Formula	Space group	System	Theory	Crystallographic density D_x [g cm⁻³]	Cohesion energy [eV/atom]	Electronic density of states at the Fermi level N(E_F) [per eV per atom]	observed
Re3B	C2/m	no spin	DFT-r2SCAN	19.15	7.43	0.50	Re3B (Cmcm): density = 19.66 g/cm³ (X-ray density)